First-principles data

* pristine Rh(111), surface Rh atom (bonded to 9 Rh, and to Si of the adsorbate; level with the adsorbate-free surface's top heavy atom; one of 2 alike) beside reacted Si2Cl6 (split into 2 × Cl2Si (on Rh) and 2 × Cl (on Rh)), surface coverage 1.01 nm⁻²: PBEsol ΔSCF on r2SCAN+rVV10 geometries (remark: its lab check passed, but had no case like this; other products may be lower) E_B(Rh 3d5/2) (E_F = 0, calibrated to one experimental line) 306.98 eV, ΔBE(Rh 3d5/2) vs. the substrate peak -0.23 eV